First-principles data

an N vacancy near the interface of Si3N4 on the polar faces of Al0.25Ga0.75N, 5.8 Å into the Al0.25Ga0.75N from interface 2, the N face, (000-1), of Al0.25Ga0.75N against Si3N4, at a site bonded to 2 Al + 2 Ga; TASK (remark: one site in one model; the same calculation in HSE06 missed its lab check); defect transition level (+3/+2) above EV of Al0.25Ga0.75N: 0.38 eV; defect transition level (+2/+1) above EV of Al0.25Ga0.75N: 0.35 eV; defect transition level (+1/0) above EV of Al0.25Ga0.75N: 3.30 eV
gas-phase dissociative electron attachment e⁻ + Zn(iPr) → Zn + iPr⁻; PBE0-D3(BJ)//ωB97X-D3(BJ) (remark: not checked against measurements); minimum energy thermochemically required for the reaction at 0 K: 0.72 eV
clean (0001) surface of ruthenium in comparison with amorphous HfO2 bearing 6.7 OH per square nanometer, initial uptake of MoO2Cl2 after the inhibitor 3-hexyne (100 Pa; a layer with a one-molecule gap in each cell wherever it stays), precursor at 10 Pa; transition-state theory on r²SCAN+rVV10 (no better than guessing on published processes) (remark: this method missed its lab check on sticking probabilities; first steps on ideal surfaces, not a film's selectivity; one patch of a glass that a learned potential made; this approach missed its lab check on selectivity; uptake on Ru(0001) is rough); log10 of the uptake rate ratio of Ru(0001) to HfO2 at 250 °C: -0.1; log10 of the uptake rate ratio of Ru(0001) to HfO2 at 400 °C: -0.4
a-Al2O3 with a surface OH coverage of 7.2 per nm², reaction O-H* + MoCp2H2 → O-MoH2(C5H5)* + CpH (MoCp2H2 = bis(cyclopentadienyl)dihydridomolybdenum) at a full inhibitor layer of acetylacetone (enol) (bound by Hacac + OH* → C5H7O2* + H2O; 3.6 per nm²), less one molecule per cell,, 1.11 nm² cell; rev-vdW-DF2//r²SCAN+rVV10 (remark: not checked against measurements; an unconfirmed saddle; one patch of a glass that a learned potential made; the slab has a lower form); transition-state energy referenced to the reactants at infinite separation: 2.02 eV; activation barrier from the adsorbed state: 2.61 eV; transition-state destabilization by the inhibitor (positive if raised), inhibited minus uninhibited surface at their respective best sites: 1.38 eV
gaseous Ru(OH)3, name: trihydroxoruthenium; r²SCAN-D4//ωB97X-D3(BJ) (remark: not checked against measurements); IP_vert: 8.36 eV; first adiabatic ionization energy: 8.15 eV; EA (vertical): 1.02 eV
diamond-cubic Ge, Zr(Ge) center, neutral, Zr relaxed off the site; PBEsol (partly with r²SCAN force constants) + T-matrix and Boltzmann transport (remark: the same calculation in r2SCAN missed its lab check; from a small supercell, whose images affect the defect strongly; the host's gap nearly or wholly closes in this functional); defect density threshold for 10% suppression of κph at T = 300 K: 5.5e+18 cm⁻³; defect density threshold for 50% suppression of κph at T = 300 K: 9.5e+19 cm⁻³
gas-phase ion-pair formation e⁻ + GeCl2(OMe) → GeCl(OMe)⁺ + Cl⁻ + e⁻; CCSD(T)//ωB97X-D3(BJ) (remark: not checked against measurements); minimum energy thermochemically required for the reaction at 0 K: 7.98 eV
TaCl2 on Si-terminated TaSi2(10-12); rev-vdW-DF2 (remark: this method missed its lab check); formation energy, ΔE_form, using solid Ta, HCl gas and H2 gas as references: -2.91 eV
gaseous C2HCl3, name: trichloroethylene; ωB97M-V without VV10//ωB97X-D3(BJ); μ: 0.85 D; electronic contribution to the mean static polarizability: 10.3 Å³
gaseous TaCl4(NEtMe), name: tetrachloro(ethylmethylamido)tantalum; binary-encounter-Bethe (BEB) theory on Hartree-Fock orbitals with an ωB97M-V threshold (remark: not checked against measurements; Hartree-Fock's electronic state may differ from DFT's); electron-impact total ionization cross section (TICS) at 70 eV: 25.2 Å²; electron-impact total ionization cross section (TICS) at 100 eV: 24.5 Å²; electron-impact total ionization cross section (TICS) at 200 eV: 19.4 Å²; electron-impact total ionization cross section (TICS) at 500 eV: 11.3 Å²; electron-impact total ionization cross section (TICS) at 1000 eV: 6.86 Å²
wurtzite GaN [P63mc], Ti on Ga's site; r²SCAN with HSE06 band edges (remark: a further charge may be stable; this method missed its lab check); upper limit of the stable charge-state range: 1 e; lowest stable charge state: 0.00 e
adsorbed H2S on β-Si3N4(10-10) with surface densities of 4.5 nm⁻² NH2 and 4.5 nm⁻² NH, coverage 0.76 per nm², intact; r²SCAN+rVV10; sum of the net atomic Bader charges over the adsorbate: -0.04 e; adsorption-induced change in vacuum level, ΔE_vac: 0.29 eV
the gas-phase dissociative electron attachment e⁻ + CFBr2I → CFBrI + Br⁻; ωB97M-V//ωB97X-D3(BJ) (remark: not checked against measurements); minimum energy thermochemically required for the reaction at 0 K: -0.78 eV
zinc-blende GaSb, Zn(Ga) center, charge -1, no free-carrier scattering, 1e20 defects/cm³; HSE06 (partly with r²SCAN force constants) + T-matrix and Boltzmann transport (remark: the same calculation in r2SCAN missed its lab check on dopants that give free carriers); mean inverse phonon lifetime at 0.5 THz from the defect mass difference alone: 6.5e-05 ns⁻¹; mean inverse phonon lifetime at 1 THz from the defect mass difference alone: 0.0015 ns⁻¹; mean inverse phonon lifetime at 1.5 THz from the defect mass difference alone: 0.023 ns⁻¹; mean inverse phonon lifetime at 2 THz from the defect mass difference alone: 0.11 ns⁻¹; mean inverse phonon lifetime at 3 THz from the defect mass difference alone: 0.024 ns⁻¹
CF3COOH(ads) on dehydrated amorphous SiO2, 1.4 free OH per 100 Å², strained Si exposed, coverage 0.69 per nm², reacted: split into C2O2F3 (on Si) and H (on O), 1 O-H bond opened; rev-vdW-DF2//r²SCAN+rVV10 (remark: the same calculation in r2SCAN+rVV10 missed its lab check; one small patch, and a learned potential made the glass; the surface is metastable, as it has a lower form; other products may be lower); adsorption energy of the reacted state relative to the gas-phase molecule (negative if exothermic): -2.04 eV
gas-phase dissociative ionization e⁻ + AuMe(C2H4) → Au(C2H4) + CH3⁺ + 2 e⁻; PBE0-D3(BJ)//ωB97X-D3(BJ) (remark: not checked against measurements); minimum energy thermochemically required for the reaction at 0 K: 13.26 eV